{"formula": "Sc6NiRh", "sg": "I4/mmm", "xc": "r²SCAN", "plasma frequency [eV]": 3.13, "rms Fermi velocity [×10⁵ m/s]": 3.19, "resistivity times mean free path [×10⁻¹⁶ Ω m²]": 17.6, "lowest plasma frequency [eV]": 2.41, "highest plasma frequency [eV]": 3.44, "resistivity times mean free path along best axis [×10⁻¹⁶ Ω m²]": 15.3}
{"formula": "K6ZnP5", "sg": "Pmmn", "xc": "r²SCAN+rVV10", "plasma frequency [eV]": 1.09, "rms Fermi velocity [×10⁵ m/s]": 3.16, "resistivity times mean free path [×10⁻¹⁶ Ω m²]": 129, "lowest plasma frequency [eV]": 0.03, "highest plasma frequency [eV]": 1.88, "resistivity times mean free path along best axis [×10⁻¹⁶ Ω m²]": 43.7}
{"formula": "Y3Rh4Sn4", "sg": "Immm", "xc": "r²SCAN", "plasma frequency [eV]": 3.21, "rms Fermi velocity [×10⁵ m/s]": 4.08, "resistivity times mean free path [×10⁻¹⁶ Ω m²]": 20.7, "lowest plasma frequency [eV]": 1.95, "highest plasma frequency [eV]": 4.30, "resistivity times mean free path along best axis [×10⁻¹⁶ Ω m²]": 12.2}
{"formula": "BaLa2Ru", "sg": "R3m", "xc": "r²SCAN", "plasma frequency [eV]": 1.46, "rms Fermi velocity [×10⁵ m/s]": 2.80, "resistivity times mean free path [×10⁻¹⁶ Ω m²]": 70.2, "lowest plasma frequency [eV]": 1.45, "highest plasma frequency [eV]": 1.48, "resistivity times mean free path along best axis [×10⁻¹⁶ Ω m²]": 67.5}
{"formula": "Sc3SnSe2", "sg": "Immm", "xc": "r²SCAN", "plasma frequency [eV]": 3.61, "rms Fermi velocity [×10⁵ m/s]": 5.48, "resistivity times mean free path [×10⁻¹⁶ Ω m²]": 21.2, "lowest plasma frequency [eV]": 3.39, "highest plasma frequency [eV]": 3.90, "resistivity times mean free path along best axis [×10⁻¹⁶ Ω m²]": 19.7}
{"formula": "NiPdB", "sg": "Fdd2", "xc": "r²SCAN", "plasma frequency [eV]": 3.57, "rms Fermi velocity [×10⁵ m/s]": 3.61, "resistivity times mean free path [×10⁻¹⁶ Ω m²]": 15.5, "lowest plasma frequency [eV]": 3.27, "highest plasma frequency [eV]": 4.04, "resistivity times mean free path along best axis [×10⁻¹⁶ Ω m²]": 13.6}
{"formula": "CrFeSi2", "sg": "P2_1", "xc": "r²SCAN", "plasma frequency [eV]": 0.74, "rms Fermi velocity [×10⁵ m/s]": 1.10, "resistivity times mean free path [×10⁻¹⁶ Ω m²]": 114, "lowest plasma frequency [eV]": 0.37, "highest plasma frequency [eV]": 1.01, "resistivity times mean free path along best axis [×10⁻¹⁶ Ω m²]": 73.2}
{"formula": "MnCo3Pt4", "sg": "Pmma", "xc": "r²SCAN", "plasma frequency [eV]": 4.80, "rms Fermi velocity [×10⁵ m/s]": 4.76, "resistivity times mean free path [×10⁻¹⁶ Ω m²]": 12.1, "lowest plasma frequency [eV]": 4.52, "highest plasma frequency [eV]": 5.22, "resistivity times mean free path along best axis [×10⁻¹⁶ Ω m²]": 9.96}
{"formula": "AcS", "sg": "Fm-3m", "xc": "r²SCAN+rVV10", "plasma frequency [eV]": 6.17, "rms Fermi velocity [×10⁵ m/s]": 8.87, "resistivity times mean free path [×10⁻¹⁶ Ω m²]": 12.1}
{"formula": "Ti2Zn2In", "sg": "Cmmm", "xc": "r²SCAN", "plasma frequency [eV]": 2.41, "rms Fermi velocity [×10⁵ m/s]": 3.06, "resistivity times mean free path [×10⁻¹⁶ Ω m²]": 27.7, "lowest plasma frequency [eV]": 1.44, "highest plasma frequency [eV]": 3.45, "resistivity times mean free path along best axis [×10⁻¹⁶ Ω m²]": 14.9}
{"formula": "Ba2PdCu3", "sg": "Fmmm", "xc": "r²SCAN", "plasma frequency [eV]": 3.66, "rms Fermi velocity [×10⁵ m/s]": 5.68, "resistivity times mean free path [×10⁻¹⁶ Ω m²]": 22.1, "lowest plasma frequency [eV]": 2.98, "highest plasma frequency [eV]": 4.02, "resistivity times mean free path along best axis [×10⁻¹⁶ Ω m²]": 18.3}
{"formula": "Sr3IrN3", "sg": "P6_3/m", "xc": "r²SCAN", "plasma frequency [eV]": 1.62, "rms Fermi velocity [×10⁵ m/s]": 2.04, "resistivity times mean free path [×10⁻¹⁶ Ω m²]": 43.7, "lowest plasma frequency [eV]": 0.78, "highest plasma frequency [eV]": 2.57, "resistivity times mean free path along best axis [×10⁻¹⁶ Ω m²]": 19.2}
{"formula": "VSbS2", "sg": "C2/c", "xc": "r²SCAN", "plasma frequency [eV]": 3.96, "rms Fermi velocity [×10⁵ m/s]": 6.12, "resistivity times mean free path [×10⁻¹⁶ Ω m²]": 23.1, "lowest plasma frequency [eV]": 1.29, "highest plasma frequency [eV]": 4.83, "resistivity times mean free path along best axis [×10⁻¹⁶ Ω m²]": 14.9}
{"formula": "BaPt2In2", "sg": "P4/nmm", "xc": "r²SCAN", "plasma frequency [eV]": 4.44, "rms Fermi velocity [×10⁵ m/s]": 5.88, "resistivity times mean free path [×10⁻¹⁶ Ω m²]": 15.5, "lowest plasma frequency [eV]": 2.89, "highest plasma frequency [eV]": 5.04, "resistivity times mean free path along best axis [×10⁻¹⁶ Ω m²]": 11.8}
{"formula": "La4Bi3Sb", "sg": "P2/c", "xc": "r²SCAN+rVV10", "plasma frequency [eV]": 0.98, "rms Fermi velocity [×10⁵ m/s]": 4.10, "resistivity times mean free path [×10⁻¹⁶ Ω m²]": 220, "lowest plasma frequency [eV]": 0.96, "highest plasma frequency [eV]": 1.03, "resistivity times mean free path along best axis [×10⁻¹⁶ Ω m²]": 203}
{"formula": "Ca3Pd4Zn2", "sg": "C2/m", "xc": "r²SCAN", "plasma frequency [eV]": 4.64, "rms Fermi velocity [×10⁵ m/s]": 6.71, "resistivity times mean free path [×10⁻¹⁶ Ω m²]": 16.5, "lowest plasma frequency [eV]": 3.82, "highest plasma frequency [eV]": 5.60, "resistivity times mean free path along best axis [×10⁻¹⁶ Ω m²]": 12.2}